Computed values

Q: What does HSE12 give for the (110) surface of C54 TiGe2 (space group Fddd) (8.6 Å film)?
A: The N(E) within ~0.2 eV of E$_{F}$ is 0.306 states/eV per atom.

Q: What does PBEsol give for the (100) surface of MnPdNiGa (space group I-4m2) (5.7 Å film)?
A: The N(E) within ~0.2 eV of E$_{F}$ is 0.595 states/eV per atom, the spin polarization ratio near the Fermi energy is -19.97 % and the largest atomic spin magnetic moment is 4.064 μ_B.

Q: What does mBEEF give for the (001) surface plane of rock salt yttrium monosulphide (8.2 Å film)?
A: The N(E) within ~0.2 eV of E$_{F}$ is 0.320 states/eV per atom.

Task: estimate the rev-vdW-DF2 result for HfNbSnS$_{6}$ (space group #149).
Answer: N(E) within ~0.2 eV of E$_{F}$ 0.257 states/eV per atom

Task: estimate the MS0 result for MgIn2P2 (space group P63/mmc).
Answer: N(E) within ~0.2 eV of E$_{F}$ 0.040 states/eV per atom

Q: What does HSE12 give for the (10$\bar{1}$0) surface plane of Ta$_{2}$RuN$_{3}$ (space group #189) (4.4 Å film)?
A: The N(E) within ~0.2 eV of E$_{F}$ is 0.420 states/eV per atom.

Q: What does WC give for a (110) surface slab of CrMnAl$_{2}$ (about 10 Å thick)?
A: The N(E) within ~0.2 eV of E$_{F}$ is 0.670 states/eV per atom.

Q: What does vdW-DF2 give for the (11$\bar{2}$0) surface plane of Y$_{3}$Bi$_{2}$S (space group #164) (8.4 Å film)?
A: The N(E) within ~0.2 eV of E$_{F}$ is 0.394 states/eV per atom.

Q: What does HSE06 give for YHfSb (space group #129)?
A: The N(E) within ~0.2 eV of E$_{F}$ is 0.648 states/eV per atom.

Task: estimate the r2SCAN+D3(BJ)-ATM result for the (010) surface plane of Cu$_{2}$InSeS$_{2}$ (space group #9) (17.4 Å film).
Answer: N(E) within ~0.2 eV of E$_{F}$ 0.550 states/eV per atom

Task: estimate the r2SCAN result for the (001) surface plane of ScPdGa (space group #62) (15.0 Å film).
Answer: N(E) within ~0.2 eV of E$_{F}$ 0.677 states/eV per atom

Task: estimate the HSE06 result for LaIrSb (space group #189).
Answer: N(E) within ~0.2 eV of E$_{F}$ 0.446 states/eV per atom

Q: What does PBEsol give for a (110) surface slab of Pd$_{3}$In$_{2}$Sb (about 12 Å thick (on the ordered crystal's own axes))?
A: The N(E) within ~0.2 eV of E$_{F}$ is 0.480 states/eV per atom.

Task: estimate the MGGAC result for a (101) surface slab of W$_{2}$Mo (about 12 Å thick ({310} on the underlying cubic axes)).
Answer: N(E) within ~0.2 eV of E$_{F}$ 0.681 states/eV per atom

Task: estimate the PBEsol result for the (100) surface of TaNb4Ge3 (space group I4/mcm) (10.1 Å film).
Answer: N(E) within ~0.2 eV of E$_{F}$ 0.828 states/eV per atom

Task: estimate the PBEsol result for the (110) surface of CaRhN (space group P4/mmm) (7.5 Å film).
Answer: N(E) within ~0.2 eV of E$_{F}$ 0.422 states/eV per atom

Task: estimate the HSE06 result for the (001) surface plane of Mg$_{2}$Pd$_{2}$Ga$_{3}$ (space group #12) (6.2 Å film).
Answer: N(E) within ~0.2 eV of E$_{F}$ 0.706 states/eV per atom

Q: What does HSEsol give for the (100) surface plane of Fe$_{2}$PdNi (space group #139) (5.4 Å film) (remark: doubtful: the cells may be in different spin or electronic states, so their differences needn't come from the stated change)?
A: The N(E) within ~0.2 eV of E$_{F}$ is 0.317 states/eV per atom and the spin polarization ratio near the Fermi energy is -22.80 %.

Q: What does MS-B86bl give for Co$_{4}$Cu (space group #166)?
A: The N(E) within ~0.2 eV of E$_{F}$ is 0.668 states/eV per atom, the spin polarization ratio near the Fermi energy is -57.16 % and the largest atomic spin magnetic moment is 1.793 μ_B.

Task: estimate the PBEsol result for the (100) surface plane of Zr$_{2}$TiN (space group #71) (4.9 Å film).
Answer: N(E) within ~0.2 eV of E$_{F}$ 0.949 states/eV per atom

Task: estimate the HSE06 result for Cu$_{4}$Al$_{3}$ (space group #160).
Answer: N(E) within ~0.2 eV of E$_{F}$ 0.203 states/eV per atom

Q: What does BEEF-vdW give for Au$_{4}$In$_{3}$Sb$_{3}$ (space group #156)?
A: The N(E) within ~0.2 eV of E$_{F}$ is 0.393 states/eV per atom.

Task: estimate the HSE06 result for a (001) surface slab of germanium(IV) oxide (GeO$_{2}$) (about 10 Å thick, with Se for the outermost O).
Answer: N(E) within ~0.2 eV of E$_{F}$ 0.059 states/eV per atom

Q: What does HSEsol give for V$_{5}$Cr$_{4}$ (space group #139)?
A: The N(E) within ~0.2 eV of E$_{F}$ is 0.695 states/eV per atom.

Task: estimate the r2SCAN result for the (101) surface plane of Nb$_{4}$MoGe$_{3}$ (space group #140) (4.5 Å film).
Answer: N(E) within ~0.2 eV of E$_{F}$ 0.646 states/eV per atom

Task: estimate the PBEsol result for VCo$_{4}$Al$_{5}$ (space group #123).
Answer: N(E) within ~0.2 eV of E$_{F}$ 0.479 states/eV per atom

Task: estimate the r2SCAN+SOC result for the (001) surface of TaNb11 (space group Immm) (9.8 Å film).
Answer: N(E) within ~0.2 eV of E$_{F}$ 0.892 states/eV per atom

Task: estimate the HSE06 result for a (0001) surface slab of dicobalt triselenide (Co$_{2}$Se$_{3}$) (about 10 Å thick, with Fe for the outermost Co) (remark: doubtful: the cells may differ in a second way, such as a distortion that only some of them made, so their differences needn't come from the stated change).
Answer: N(E) within ~0.2 eV of E$_{F}$ 0.208 states/eV per atom

Q: What does mTASK give for the (110) surface plane of Sr$_{2}$Ag (space group #12) (12.0 Å film)?
A: The N(E) within ~0.2 eV of E$_{F}$ is 0.669 states/eV per atom.

Task: estimate the r2SCAN result for the (11$\bar{2}$0) surface plane of InSnSb (space group #160) (8.5 Å film).
Answer: N(E) within ~0.2 eV of E$_{F}$ 0.237 states/eV per atom

Q: What does HSE06 give for the (010) surface of Zr6FeCo5 (space group Cmmm) (13.3 Å film)?
A: The N(E) within ~0.2 eV of E$_{F}$ is 0.467 states/eV per atom, the spin polarization ratio near the Fermi energy is 2.24 % and the largest atomic spin magnetic moment is 2.241 μ_B.

Task: estimate the r2SCAN result for Sc$_{5}$RhAg$_{4}$ (space group #123) (remark: doubtful).
Answer: N(E) within ~0.2 eV of E$_{F}$ 0.727 states/eV per atom